- Al5In2GaSb4As4 (space group P1): PBEsol energy of mixing from Al5Ga3Sb4As4 and Al5In3Sb4As4 in the Cm structure 2.915 meV/atom